Task: estimate the r2SCAN result for decohesion at a (111) layer of chromium atoms substituting for copper in copper (Cu) (space group Fm-3m, cubic) (Cr coverage 4.52 atoms nm⁻² or 1 per 4 primitive 1×1 cells, no net cell charge, cleavage through a 2.06 Å interlayer gap, Cr on the relaxed free surface after separation).
Answer: WF (of the face with Cr) 4.64 eV

In the lab, the (111) surface of Rh (Fm-3m) shows a work function of 5.2 eV (single crystal, (111) face).
Q: What does r2SCAN+rVV10//rev-vdW-DF2 give for the (111) facet of elemental rhodium (Rh) (space group Fm-3m, cubic) (remark: not checked against measurements)?
A: The WF is 5.22 eV.

Experiment gives Ru (hcp, P63/mmc) a work function of 4.52 eV (photoelectric).
Q: What does r2SCAN+rVV10 on rescaled PBEsol geometries give for the (30-32) facet of elemental ruthenium (Ru) (space group P6$_3$/mmc, hexagonal) (unreconstructed stepped surface, (10-11) terraces with closely spaced top two planes, edge termination second lowest in PBEsol energy, with 6-fold coordinated Ru as its least coordinated atom) (remark: not checked against measurements; run without spin, though a magnetic state lies lower)?
A: The WF is 4.72 eV.